Computed values

Ta2NbN3 in P-62m by DFT (PBEsol) => E_form -1.4 eV atom⁻¹